At the HSE06 level, cesium vanadium nitride (CsVN2) [Fd-3m] shows a calculated Eg^dir of 1.279 eV.

At the r2SCAN level, Ge3Si [C2/m] shows a calculated bandgap energy of 0.65 eV.